We ran PBE0-D3(BJ)/SMD//B3LYP-D4 on the NH3-facilitated reaction of water with SiH(SiH3)F-SiH3 (a silicon cluster model) that breaks the Si–Si bond in aqueous solution (3 additional explicit H₂O, etchant at 1 mol L⁻¹, alternative pathway (associative) rather than the lowest found) (remark: this method missed its lab check) and found that its ΔG‡(25 °C, largest rise from reactants or any earlier minimum) is 48.5 kJ mol⁻¹.
When an O atom (bonded to H and C, and to Ga of the surface) of intact adsorbed MeOH on clean (10-10)-oriented GaN surface (surface coverage 1.01 nm⁻²) is calculated with PBEsol ΔSCF on r²SCAN+rVV10 geometries (remark: its lab check passed, but had no case like this; at best metastable, as a reacted form is lower), the O 1s binding energy (referenced to the vacuum level of the adsorbate-free surface, calibrated to one measured line) is 539.45 eV.
When the reaction Sc(Me-amd)Cp2* → Sc(cyclo[CCHCHCHCH])(Me-amd)(Cp)* + H* on Al/Sc-terminated Al3Sc(111) precovered with 3.4 C2H5 per nm² (2.03 nm² cell, Me-amd: N,N'-dimethylacetamidinate) is calculated with rev-vdW-DF2, the length of the breaking C-H bond in the transition state is 1.65 Å, the modulus of the imaginary harmonic frequency of the transition structure on a rigid slab is 1084 cm^-1, the net Bader charge of the adsorbate at the transition state is -0.86 e and the E_ZPE(TS) − E_ZPE(IS) is -0.22 eV.
When Cl on As's site in zinc-blende GaAs (F-43m) (net spin 0 μB at charge +2 and 1 μB at charge +1) is calculated with DD-r²SCAN + one-dimensional multiphonon theory with HSE06 coupling (remark: one charge is never the lowest (negative U); from an extrapolated curve; such values missed their lab check badly, and real capture can be far faster), the σ_p(T = 300 K) for direct multiphonon capture of a hole at a defect of charge +1 is 3e-19 cm².
When a t-Hf0.5Zr0.5O2 (101) slab in vacuum (P42/nmc, 5 cation layers) (orientation given in the axes of a 3.6 × 3.6 × 5.2 Å cell, Hf planes alternating with Zr planes, 3 NH3 per surface, in-plane cell area 45 Å²) is calculated with PBEsol on r²SCAN+rVV10 geometries (remark: not checked against measurements; the bare film is only metastable; it may have no barrier to the lower form; only metastable), the binding energy per adsorbed NH3 relative to the pristine film (negative for favorable binding) is -0.927 eV.
We ran LAK on r²SCAN geometries on a Zn atom (bonded to 4 O; 3.05 Å from the defect) at an O vacancy (charge +2; the missing O was bonded to 3 In; nearest metals In at 2.1 Å, In at 2.1 Å, In at 2.7 Å, Zn at 3.0 Å and In at 3.8 Å) in a-InZnO (In:Zn = 5:1) (remark: such values missed their lab check; a learned potential made the glass) and found that its C_Q(⁶⁷Zn) is -22.9 MHz.
We ran r²SCAN ΔSCF on HSE06 geometries on an O atom (bonded to 2 Si at 1.62 to 1.63 Å with an angle of 132°; 2.6 Å from the defect's centre; 2.2 Å into the amorphous SiO2 from the SiO2/HfO2 interface nearest the channel's upper face) at an O vacancy (charge 0; 1.0 Å into the amorphous SiO2 from the SiO2/HfO2 interface nearest the channel's upper face) in a stack of HfO2/SiO2 bilayer on (110) silicon (remark: atoms' shifts narrowly missed their lab check; one small model of the interface) and found that its ΔBE (O 1s, same atom, with defect minus without) is -0.62 eV.
We ran RPBE on r²SCAN geometries on the recoil ejection of HfF3 from the surface of fluorinated monoclinic HfO2(001), with 7.6 bridging F per nm², then modified (added HF: 0.9 per nm²) (collective kick of the HfF3 unit (shared ligands in) along the surface normal, outward, 4 Hf–O and 2 F–Hf bonds to the surface, Hf at −1.74 Å relative to the highest atom, 1.06 nm² cell, 0 K) (remark: not checked against measurements) and found that its unrelaxed removal energy of neutral HfF3 (all atoms fixed) is 10.99 eV.
We ran r²SCAN+rVV10 on the etch step *Ta + *OH + HCl(g) → *Ta-Cl + H2O(g) (HCl turning OH into H2O) on a-Ta2O5, surface OH number density = 4.7 per nm² (1.27 nm^2 surface supercell) (remark: one patch of a glass that a learned potential made; the surface is metastable, as it has a lower form) and found that its zero-point vibrational energy correction to the adsorption energy before reaction is 0.05 eV and its difference in zero-point vibrational energy between the separated products and the separated reactants is 0.10 eV.
We ran HSE06 hybrid DFT on Rh on In's site in InAlP2 (P-4m2) (remark: less sure for a partly filled d or f shell; a charge may not be stable) and found that its (+1/+2) double donor level above the valence band is 0.01 eV and its (+1/+2) double donor level below the conduction band is 2.26 eV.
We ran rev-vdW-DF2 on the decomposition of SiCl3CH3* into SiCl2CH3* and Cl* over Si/Ti-terminated TiSi2(131) in the C54 phase (lattice constants ordered a < b < c) (remark: not checked against measurements) and found that its reaction energy E_rxn, non-interacting separate adsorbates is -2.16 eV.
We ran r2SCAN meta-GGA on zirconium nitride (Fm-3m) ([111] tensile test at a constant confining pressure of 8 GPa, other stresses relaxed, stress and strain measured from the hydrostatically compressed state) (remark: past the first instability in r2SCAN) and found that its lateral strain in the [1-10] direction at 22.5% elongation is -4.4 %, its lateral strain in the [1-10] direction at 25% elongation is -4.6 %, its lateral strain in the [1-10] direction at 27.5% elongation is -4.7 %, its lateral strain in the [1-10] direction at 30% elongation is -4.9 %, its lateral strain in the [1-10] direction at 32.5% elongation is -5.0 % and its lateral strain in the [1-10] direction at 35% elongation is -5.0 %.
When the reaction CH3NH* → CH2NH* + H* on Al/Ru-terminated RuAl(110) is calculated with optB88-vdW//rev-vdW-DF2 (remark: not checked against measurements), the reaction energy E_rxn, non-interacting separate adsorbates is -0.30 eV.
We ran RPBE//rev-vdW-DF2 on the reaction H2O2* → 2 OH* on Mo(110) precovered with 1.1 PhMe per nm² (cell cross-section 1.75 nm^2) (remark: a lower path, on which other bonds change too, may exist; no saddle, as the path falls straight to the products; a reactant or product has no intact minimum) and found that its energy of the highest point on the proposed reaction path with respect to the isolated adsorbed products is 4.72 eV and its highest energy on the proposed pathway, relative to the vapor-phase reactant is -0.41 eV.
We ran r2SCAN meta-GGA on an O atom (bonded to 1 In, 1 Ga and 2 Zn; 2.57 Å from the defect) at an O vacancy holding two H (charge +2; as one H on metal and a hydroxyl; the missing O was bonded to 2 In and 1 Ga; nearest metals Ga at 1.7 Å, In at 2.3 Å, In at 2.9 Å, In at 3.3 Å and Zn at 3.4 Å) in a-InGaZnO (In:Ga:Zn = 3:1:1) (remark: not checked against measurements; a learned potential made the glass; includes a lasting rearrangement of the glass; without the cell's charged background, about 0.2 eV higher per unit of positive charge; with the core hole its sign may differ) and found that its initial-state O 1s core-level binding energy shift relative to the O average in the defect-free film is 0.36 eV and its initial-state chemical shift of the O 1s XPS binding energy from the same atom's defect-free value is 0.16 eV.
When C replacing Si in beta-silicon nitride is calculated with HSE06 hybrid DFT (remark: the host's gap may be too narrow), the (0/+1) donor level above the valence band is 0.44 eV, the (0/+1) donor level below the conduction band is 5.33 eV, the (−2/0) transition level above the valence band is 4.25 eV and the (−2/0) transition level below the conduction band is 1.51 eV.